Simulation summary

Calculations on C on N's site next to C on N's site in h-BN (P63/mmc) (at the measured lattice, charge -1, spin 1/2, about C2v symmetry, nucleus: N with 3 B at 1.43 to 1.46 Å, 2.53 Å from the atom with the most spin, mean of 2 alike) with r²SCAN on HSE06 geometries (remark: in a test radical the isotropic part was over 25% off the all-electron value) yield a ¹⁴N Fermi contact hyperfine constant of 1.49 MHz and a ¹⁴N anisotropic hyperfine constant b (A∥ = a + 2b) of 1.19 MHz.

Calculations on t-phase ZrO₂ (P42/nmc) with 18.8% Tm (cation-site basis) and 4.69% compensating O vacancies (O-site basis) (stress-free, one quasi-random Zr26Tm6O61 cell) with r²SCAN+rVV10 (remark: this method missed its lab check; the polar phase is strongly distorted; nearer to cubic than to tetragonal) yield an energy difference from the polar Pca2_1 phase, E − E(Pca2_1) of -67.5 meV per formula unit.